DFT results

When Mo(W) (q = 0) (site 1 of 2) in W₃MoSi₈ (Cmmm) (supercell size: 36 atoms) is calculated with r2SCAN, the mean radial shift ⟨Δr⟩ of the defect's first neighbours (negative if inward) is -0.002 Å and the greatest distance moved by any host atom is 0.003 Å. We ran PBEsol on V(Hf) (q = 0) (next to 4 C and 2 N) in Hf₄C₃N (Pm-3m) (supercell size: 32 atoms) and found that its mean radial shift ⟨Δr⟩ of the defect's first neighbours (negative if inward) is 0.098 Å and its greatest distance moved by any host atom is 0.119 Å. We ran r2SCAN on a neutral P-on-Al antisite (site 3 of 4) in In2Al4NP5 (P1) (24-atom cell) and found that its mean radial shift ⟨Δr⟩ of the defect's first neighbours (negative if inward) is -0.046 Å and its greatest distance moved by any host atom is 0.131 Å. When V(S) (q = 0) in germanium(IV) sulfide-II (supercell size: 30 atoms) is calculated with PBEsol, the mean radial shift ⟨Δr⟩ of the defect's first neighbours (negative if inward) is -0.335 Å and the greatest distance moved by any host atom is 0.533 Å. We ran r2SCAN on V(Se) (q = 0) (site 2 of 2) in Hg₆SSe₂Te₃ (P3m1) (supercell size: 36 atoms) and found that its mean radial shift ⟨Δr⟩ of the defect's first neighbours (negative if inward) is -0.026 Å and its greatest distance moved by any host atom is 2.136 Å. We ran PBE+D3(BJ) on V(Nb) (q = 0) in TaNbS₂Te₂ (P-6m2) (supercell size: 24 atoms) and found that its mean radial shift ⟨Δr⟩ of the defect's first neighbours (negative if inward) is -0.045 Å and its greatest distance moved by any host atom is 0.093 Å. We ran PBE on V(La) (q = 0) in LaSc₃N₄ (Cmmm) (supercell size: 32 atoms) and found that its mean radial shift ⟨Δr⟩ of the defect's first neighbours (negative if inward) is 0.087 Å and its greatest distance moved by any host atom is 0.160 Å. We ran PBEsol on a neutral Sn-on-Si antisite in SnSi4C5 (I-4) (30-atom cell) and found that its mean radial shift ⟨Δr⟩ of the defect's first neighbours (negative if inward) is 0.205 Å and its greatest distance moved by any host atom is 0.215 Å. When Mg(Zn) (q = 0) in MgZnO₂ (R-3m) (supercell size: 28 atoms) is calculated with LDA, the mean radial shift ⟨Δr⟩ of the defect's first neighbours (negative if inward) is -0.022 Å and the greatest distance moved by any host atom is 0.023 Å. We ran r2SCAN on Ti(Hf) (q = 0) in HfTiC₂ (P4/mmm) (supercell size: 32 atoms) and found that its mean radial shift ⟨Δr⟩ of the defect's first neighbours (negative if inward) is -0.040 Å and its greatest distance moved by any host atom is 0.041 Å. We ran PBE on V(Cs) (q = 0) (12-fold site) in Cs₂Tl₂Cl₃F₃ (R3m) (supercell size: 30 atoms) and found that its mean radial shift ⟨Δr⟩ of the defect's first neighbours (negative if inward) is 0.096 Å and its greatest distance moved by any host atom is 0.315 Å. We ran PBEsol on V(In) (q = 0) in In₂GaAlO₆ (P-6m2) (supercell size: 30 atoms) and found that its mean radial shift ⟨Δr⟩ of the defect's first neighbours (negative if inward) is 0.257 Å and its greatest distance moved by any host atom is 0.274 Å. We ran PBE on V(As) (q = 0) (site 2 of 3) in Ga₂SbAs (P3m1) (supercell size: 36 atoms) and found that its mean radial shift ⟨Δr⟩ of the defect's first neighbours (negative if inward) is -0.245 Å and its greatest distance moved by any host atom is 1.056 Å. We ran r2SCAN on V(W) (q = 0) (next to 1 Mo, 1 Ta and 6 W) in TaW₅Mo₂ (Pm) (supercell size: 32 atoms) and found that its mean radial shift ⟨Δr⟩ of the defect's first neighbours (negative if inward) is -0.033 Å and its greatest distance moved by any host atom is 0.096 Å. When V(Al) (q = 0) (site 3 of 3) in GaAlP₂ (P3m1) (supercell size: 36 atoms) is calculated with PBEsol, the mean radial shift ⟨Δr⟩ of the defect's first neighbours (negative if inward) is -0.177 Å and the greatest distance moved by any host atom is 0.208 Å. We ran PBE on V(Ni) (q = 0) (site 2 of 2) in MgNiO₂ (C2/m) (supercell size: 24 atoms) (remark: doubtful) and found that its mean radial shift ⟨Δr⟩ of the defect's first neighbours (negative if inward) is 0.153 Å and its greatest distance moved by any host atom is 0.223 Å. When a neutral Ru-on-Cu antisite (next to 2 Cu and 6 Ru) in Ru3Cu3Al2 (R-3m) (32-atom cell) is calculated with LDA, the mean radial shift ⟨Δr⟩ of the defect's first neighbours (negative if inward) is 0.042 Å and the greatest distance moved by any host atom is 0.111 Å. We ran r2SCAN on V(N) (q = 0) (site 2 of 8) in GeSi₅N₈ (Pm) (supercell size: 28 atoms) and found that its mean radial shift ⟨Δr⟩ of the defect's first neighbours (negative if inward) is -0.071 Å and its greatest distance moved by any host atom is 0.200 Å. We ran PBEsol on Zn(Cd) (q = 0) (site 2 of 2) in MgCd₂Zn₅O₈ (P3m1) (supercell size: 48 atoms) and found that its mean radial shift ⟨Δr⟩ of the defect's first neighbours (negative if inward) is -0.189 Å and its greatest distance moved by any host atom is 0.304 Å. We ran PBEsol on v(F) (q = 0) in vanadium(II) fluoride (VF₂) (P4₂/mnm) ((001)-oriented, in-plane biaxial strain of +0.5%, supercell size 24 atoms) and found that its mean radial shift ⟨Δr⟩ of the defect's first neighbours (negative if inward) is -0.093 Å and its greatest distance moved by any host atom is 0.122 Å. When Hf(Pt) (q = 0) in HfSnPtSe₆ (P3m1) (supercell size: 36 atoms) is calculated with PBE+D3(BJ), the mean radial shift ⟨Δr⟩ of the defect's first neighbours (negative if inward) is 0.150 Å and the greatest distance moved by any host atom is 0.278 Å. We ran PBEsol on Bi(S) (q = 0) in Pd₃Bi₂S₂ (R-3m) (supercell size: 28 atoms) and found that its mean radial shift ⟨Δr⟩ of the defect's first neighbours (negative if inward) is 0.109 Å and its greatest distance moved by any host atom is 0.519 Å. We ran PBEsol on V(O) (q = 0) in iron(II) aluminate spinel (supercell size: 28 atoms) and found that its mean radial shift ⟨Δr⟩ of the defect's first neighbours (negative if inward) is -0.107 Å and its greatest distance moved by any host atom is 0.377 Å. When V(S) (q = 0) (next to 3 Ti) in TiSnS₄ (P-3m1) (supercell size: 24 atoms) is calculated with PBE+D3(BJ), the mean radial shift ⟨Δr⟩ of the defect's first neighbours (negative if inward) is 0.271 Å and the greatest distance moved by any host atom is 0.275 Å. We ran PBEsol on V(Ge) (q = 0) (site 1 of 6) in SiGe (Cm) (supercell size: 36 atoms) and found that its mean radial shift ⟨Δr⟩ of the defect's first neighbours (negative if inward) is -0.616 Å and its greatest distance moved by any host atom is 2.109 Å. We ran PBE+D3(BJ) on a neutral In-on-Ga antisite in In3GaSe3S (P3m1) (32-atom cell) and found that its mean radial shift ⟨Δr⟩ of the defect's first neighbours (negative if inward) is 0.131 Å and its greatest distance moved by any host atom is 0.173 Å. We ran PBE on a neutral O vacancy (site 3 of 4) in Mg5Zn3O8 (P-1) (32-atom cell) and found that its mean radial shift ⟨Δr⟩ of the defect's first neighbours (negative if inward) is -0.066 Å and its greatest distance moved by any host atom is 0.288 Å. When V(N) (q = 0) (next to 6 Nb) in TaNb₃N₄ (P-6m2) (supercell size: 32 atoms) is calculated with r2SCAN, the mean radial shift ⟨Δr⟩ of the defect's first neighbours (negative if inward) is -0.007 Å and the greatest distance moved by any host atom is 0.026 Å. When V(Ge) (q = 0) (site 6 of 9) in Ge₉Si (Cm) (supercell size: 30 atoms) is calculated with r2SCAN, the mean radial shift ⟨Δr⟩ of the defect's first neighbours (negative if inward) is -0.286 Å and the greatest distance moved by any host atom is 0.341 Å. We ran PBE on Br(Cl) (q = 0) (site 1 of 3) in Tl₅RbCl₅Br (Pmmm) (supercell size: 24 atoms) and found that its mean radial shift ⟨Δr⟩ of the defect's first neighbours (negative if inward) is 0.066 Å and its greatest distance moved by any host atom is 0.067 Å. When v(Se) (q = 0) (next to 3 V) in VTaSe₄ (P-6m2) ((0001)-oriented, in-plane biaxial strain of -0.8%, supercell size 24 atoms) is calculated with PBE+D3(BJ), the mean radial shift ⟨Δr⟩ of the defect's first neighbours (negative if inward) is 0.260 Å and the greatest distance moved by any host atom is 0.665 Å. We ran r2SCAN on V(W) (q = 0) (site 2 of 2) in Ta₃W₄ (R3) (supercell size: 35 atoms) and found that its mean radial shift ⟨Δr⟩ of the defect's first neighbours (negative if inward) is -0.058 Å and its greatest distance moved by any host atom is 0.142 Å.